First-principles data

According to r²SCAN, Ni₃Sb₂ (Ibam) ((001) plane strained biaxially by +1%) has a DOS near EF (about ±0.2 eV) of 0.443 states/eV per atom, a total energy per atom referenced to zero strain of 1.837 meV per atom and an average in-plane stress (tensile positive) of 1.841 GPa.
According to MS-B86bl, Hf₃NbC₂N₂ (R3̄m) (remark: doubtful: the k-mesh, or the interpolation on it, may be too coarse) has a DOS near EF (about ±0.2 eV) of 0.280 states/eV per atom.
According to GGA-PBEsol, CeRu₂P₂ (I4/mmm) (remark: doubtful) has a DOS near EF (about ±0.2 eV) of 1.043 states/eV per atom.
According to GGA-PBEsol, PtAg (R3̄m) has a DOS near EF (about ±0.2 eV) of 0.716 states/eV per atom and a Fermi-surface average of vF of 5.046 10⁵ m/s.
According to revTPSS, Mn₃Fe₂Pd (P3m1) (remark: not the ground state) has a DOS near EF (about ±0.2 eV) of 1.018 states/eV per atom, a spin polarization ratio near the Fermi energy of -60.23 % and a largest atomic spin magnetic moment of 3.522 Bohr magnetons.
According to PBEsol+SOC, NiPd4In (Cmmm) has a DOS near EF (about ±0.2 eV) of 0.951 states/eV per atom, a largest atomic spin magnetic moment of 0.465 Bohr magnetons and a maximum magnitude of the site-projected orbital moment of 0.043 Bohr magnetons.
According to r²SCAN, D0a TaNi₃ ((001) plane strained biaxially by -0.5%) has a DOS near EF (about ±0.2 eV) of 0.582 states/eV per atom, a total energy per atom referenced to zero strain of 0.800 meV per atom and an average in-plane stress (tensile positive) of -2.018 GPa.
At the HSE06 level, HfWN (P4/nmm) shows a DOS near EF (about ±0.2 eV) of 0.355 states/eV per atom, an arithmetic mean of the Voigt and Reuss shear moduli of 162.5 GPa, a VRH-averaged elastic modulus E of 410.5 GPa, a single-crystal elastic constant C11 of 522.3 GPa, a single-crystal elastic constant C12 of 165.9 GPa and a single-crystal elastic constant C13 of 183.1 GPa.
According to r²SCAN, CuCo₂CrO₄ (C2/m) has a DOS near EF (about ±0.2 eV) of 0.099 states/eV per atom, a spin polarization ratio near the Fermi energy of -3.73 % and a largest atomic spin magnetic moment of 3.696 Bohr magnetons.
At the r²SCAN+SOC level, Sc2SbSe (R-3m) (-3.6% biaxial strain in the (11-20) plane) shows a DOS near EF (about ±0.2 eV) of 0.462 states/eV per atom and a Fermi-surface average of vF of 5.109 10⁵ m/s.
According to r²SCAN, AlB2-type manganese diboride (remark: not the ground state) has a DOS near EF (about ±0.2 eV) of 0.411 states/eV per atom, a Fermi-surface average of vF of 3.660 10⁵ m/s, a spin polarization ratio near the Fermi energy of 45.79 %, an arithmetic mean of the Voigt and Reuss shear moduli of 111.5 GPa, a VRH-averaged elastic modulus E of 265.3 GPa and a single-crystal elastic constant C11 of 464.8 GPa.
At the HSE06 level, Y₂Pt₂In (P4/mbm) ((001) plane strained biaxially by +3%, remaining dimensions unchanged) (remark: doubtful) shows a DOS near EF (about ±0.2 eV) of 0.400 states/eV per atom.
According to GGA-PBEsol, Mn₃Si (trimanganese silicide) (P6₃/mmc) (UUD spin structure) has a DOS near EF (about ±0.2 eV) of 1.026 states/eV per atom, a spin polarization ratio near the Fermi energy of 5.86 % and a largest atomic spin magnetic moment of 1.478 Bohr magnetons. Experiment gives Mn3Si (Heusler type, Fm-3m) an ordered moment of 0.2 μB (for Mn, Mn II site, approximate).
According to r²SCAN+SOC, Hf₂InTe₄ (P2/m) has a DOS near EF (about ±0.2 eV) of 0.408 states/eV per atom.
At the r²SCAN+SOC level, Ir₂Pt (P3̄m1) shows a DOS near EF (about ±0.2 eV) of 1.069 states/eV per atom.
According to GGA-PBEsol, Hf₂Ti₂BiSb (I4mm) has a DOS near EF (about ±0.2 eV) of 0.608 states/eV per atom.
At the TPSS level, Na₂Sc₂As₂O (I4/mmm) (+3.6% [001] uniaxial strain) shows a DOS near EF (about ±0.2 eV) of 0.090 states/eV per atom.
At the r²SCAN+rVV10 level, IrPb (P6₃/mmc) shows a DOS near EF (about ±0.2 eV) of 0.430 states/eV per atom and a Fermi-surface average of vF of 6.933 10⁵ m/s.
According to GGA-PBEsol, Ti₃MoNi₄ (R3̄m) has a DOS near EF (about ±0.2 eV) of 0.920 states/eV per atom.
According to r²SCAN+SOC, Cu₂Cd₃Sn (Cmmm) has a DOS near EF (about ±0.2 eV) of 0.321 states/eV per atom.
At the vdW-DF2 level, 1T-platinum diselenide (P3̄m1) shows a DOS near EF (about ±0.2 eV) of 0.084 states/eV per atom.
At the r²SCAN level, RuAgP (F4̄3m) shows a DOS near EF (about ±0.2 eV) of 0.524 states/eV per atom, a Fermi-surface average of vF of 5.952 10⁵ m/s, an arithmetic mean of the Voigt and Reuss shear moduli of 41.26 GPa, a VRH-averaged elastic modulus E of 114.6 GPa, a single-crystal elastic constant C11 of 254.9 GPa and a single-crystal elastic constant C12 of 131.6 GPa.
According to GGA-PBEsol, BiTe (P63/mmc) (remark: doubtful) has a DOS near EF (about ±0.2 eV) of 0.540 states/eV per atom.
At the MS1 level, VRu3 (P63/mmc) (+5.4% shear strain between [0001] and [11-20]) shows a DOS near EF (about ±0.2 eV) of 1.270 states/eV per atom.
According to vdW-DF-cx, Sr₂IrRhZn₄ (Amm2) (using the Ca₂IrRhZn₄ cell parameters) has a DOS near EF (about ±0.2 eV) of 0.486 states/eV per atom.
According to r²SCAN, FeMnPtPd₂Ni₃ (Pm) has a DOS near EF (about ±0.2 eV) of 0.731 states/eV per atom, a spin polarization ratio near the Fermi energy of -58.87 % and a largest atomic spin magnetic moment of 3.776 Bohr magnetons.
At the GGA-PBEsol level, L12 AuCu₃ (Pm3̄m) (under +2.4% shear between [001] and [110]) shows a DOS near EF (about ±0.2 eV) of 0.292 states/eV per atom, a Fermi-surface average of vF of 8.512 10⁵ m/s, a total energy per atom referenced to zero strain of 1.320 meV per atom and a shearing stress of 1.667 GPa.
At the GGA-PBEsol level, Mo4IrRhCu2 (P4/mmm) (-4.5% biaxial strain in the (001) plane, other dimensions held) shows a DOS near EF (about ±0.2 eV) of 0.946 states/eV per atom, a total energy per atom referenced to zero strain of 120.0 meV per atom and an average in-plane stress (tensile positive) of -34.67 GPa.
At the GGA-PBEsol level, CeAu₂P₂ (I4/mmm) (remark: doubtful) shows a DOS near EF (about ±0.2 eV) of 1.220 states/eV per atom.
At the rev-vdW-DF2 level, HI (Fm-3m) (at 1.5 GPa) shows a DOS near EF (about ±0.2 eV) of 0.565 states/eV per atom and a Fermi-surface average of vF of 5.551 10⁵ m/s.
According to HSE12s, 1T-platinum ditelluride ((0001) plane strained biaxially by +1%) has a DOS near EF (about ±0.2 eV) of 0.321 states/eV per atom.
At the HSE06+D3(BJ) level, 1T-TiTe2 (P-3m1) (-2% biaxial strain in the (11-20) plane) shows a DOS near EF (about ±0.2 eV) of 0.306 states/eV per atom, a Fermi-surface average of vF of 5.688 10⁵ m/s, a total energy per atom referenced to zero strain of 6.517 meV per atom and an average in-plane stress (tensile positive) of -2.337 GPa.